First-principles data

compound & theory & remark & result \\
\hline
bulk diffusion of Ru in Mo & GGA-PBEsol & the same calculation in r2SCAN missed its lab check & Q = E$_f$ + E$_m$ (E$_f$ = 0 if no defect must form) 3.76 eV \\
Zr diffusion along the Σ13 (320)[001] symmetric tilt grain boundary in fcc Cu & GGA-PBEsol & the same calculation in r2SCAN missed its lab check & Q along [001] (formation + migration) 1.57 eV; Q along [2$\bar{3}$0] (formation + migration) 2.27 eV \\
grain-boundary diffusion of Sc along the Σ11 (113)[1$\bar{1}$0] symmetric tilt boundary of fcc Rh & RPBE & the same calculation in r2SCAN missed its lab check & Q along [1$\bar{1}$0] (formation + migration) 2.24 eV; Q along [33$\bar{2}$] (formation + migration) 2.89 eV; change in diffusion activation energy from bulk to boundary (direction of lowest activation energy) -1.00 eV; ΔQ + E$_{seg}$ for the direction of lowest activation energy, with ΔQ = Q$_{gb}$ − Q$_{bulk}$ -1.24 eV \\